First-principles data

r2SCAN run on Pb2Si3C3Sn2 (R3m) (remark: doubtful: it includes the strain energy of another functional's geometry) finished: formation energy per atom = 0.4 eV per atom
PBEsol run on Y3TlP4 (Pm-3m) finished: min. optical phonon freq. at Γ (imag. as negative) = 22.98 cm^-1